formula  symmetry  system  method  density of states within about 0.4 eV of the Fermi energy [states/eV per atom]
Sc8P3Te3S  R-3m  neutral S interstitial, 30-atom cell  HISS  0.350